First-principles data

TaCrGaC (P-3m1), (11-20) surface, 6.0 Å film | r2SCAN+rVV10 | vacuum work function 4.0 eV
Hf2NbC3 (P-3m1), neutral C vacancy (next to 3 Hf and 3 Nb), 24-atom cell | DFT-HSE06 | D(E) averaged from about 0.4 eV below to about 0.4 eV above EF 0.191 states/eV per atom
Na2CoSnO4 (P2/m), Bi substituting for Sn, 1 in 4 | GW (G0W0@HSE06) | computed HOMO-LUMO gap 1.827 eV
MgSe₃Zn₂ (I-4m2) | PET-OMat-S (machine-learned potential) | G_Hill 22.89 GPa | modulus of elasticity (Hill average) 59.83 GPa | elastic constant C11 89.02 GPa | elastic constant C12 23.70 GPa | elastic constant C13 41.90 GPa | elastic constant C33 72.25 GPa
Bi₂InTi₅ (I4/mcm) | DFT-HSE06 | D(E) averaged from about 0.4 eV below to about 0.4 eV above EF 0.596 states/eV per atom
Ag₃Al₆Au₅ (Amm2) | DFT-PBEsol | formation energy per atom -0.3 eV per atom
B₂Co₃Zr (R-3m), yttrium substituting for zirconium (site 1 of 2), substitution level 1/6 | DFT-PBEsol | energy of substitution 0.8 eV
Al₂MoTi₂ (P-1) | MS-B86bl | D(E) averaged from about 0.4 eV below to about 0.4 eV above EF 0.707 states/eV per atom
ordered ScCu₂Al₀.₅Ga₂.₅ (Cmmm) | DFT-HSE06 (remark: doubtful: the cell and its end members may not have kept one structure) | enthalpy of mixing ΔH_mix from the P6/mmm end members ScCu₂Al₃ and ScCu₂Ga₃ -7.437 meV per atom
N₄Nb₃V (P3m1) | DFT-PBEsol | D(E) averaged from about 0.4 eV below to about 0.4 eV above EF 0.480 states/eV per atom
arsenopyrite-type AsFeSe (010), film 11.6 angstroms in thickness | DFT-r2SCAN | average nearest-neighbor distance 2.296 Å | vertical distance between the film's topmost and bottommost nuclei 10.43 Å | minimum interatomic distance 2.221 Å
BiGa₂Sb (P-4m2), germanium substituting for bismuth, substitution level 1/8 | DFT-r2SCAN | energy of substitution 0.0 eV
CaGa₄O₇ (C2/c), carbon substituting for oxygen (site 1 of 4), substitution level 1/14 | r2SCAN+D3(BJ)-ATM | energy of substitution 7.7 eV
CaNiSi2 (P63/mmc), (11-20) surface, 9.6 Å film | SevenNet-0 (machine-learned potential) | E_surf 0.8 J m⁻²
Ag₆Al (11-20) (R-3), film 3.8 angstroms in thickness | DFT-r2SCAN (remark: doubtful) | D(E) averaged from about 0.2 eV below to about 0.2 eV above EF 0.286 states/eV per atom
IrNb (P4/mmm), silver substituting for iridium, substitution level 1/16 | DFT-r2SCAN | D(E) averaged from about 0.4 eV below to about 0.4 eV above EF 0.734 states/eV per atom
AlMnPt₂, film, in (110) orientation,, around 12 Å in thickness | DFT-HSE06 (remark: not the ground state) | net magnetization 1.1 Bohr magnetons per atom
Ga₂GeMgO₆ (100) (C2/c), film 8.3 angstroms in thickness | DFT-r2SCAN | electron affinity (EA) 4.5 eV
hcp Ru (P63/mmc), Li substituting for Ru, 1 in 36 | BEEF-vdW | D(E) averaged from about 0.4 eV below to about 0.4 eV above EF 0.909 states/eV per atom
MgZnGa4O8 (C2/m), neutral Ga vacancy (6-fold site), 28-atom cell, from the pure elements | DFT-r2SCAN | formation energy 9.4 eV
Cu₃SbSe₂Te₂ (C2) | DFT-r2SCAN (remark: doubtful: it includes the strain energy of another functional's geometry) | formation energy per atom -0.2 eV per atom
In₂LaS₄ (Cmmm) | DFT-HSE06 | D(E) averaged from about 0.4 eV below to about 0.4 eV above EF 0.132 states/eV per atom
Cr₈GaTa₃ (P3m1) | DFT-PBEsol | D(E) averaged from about 0.4 eV below to about 0.4 eV above EF 0.810 states/eV per atom
orthorhombic perovskite potassium niobate, tantalum substituting for niobium, substitution level 1/8 | r2SCAN+D3(BJ)-ATM | computed largest spacing between adjacent energy levels near the Fermi level 2.454 eV | computed HOMO-LUMO gap 2.454 eV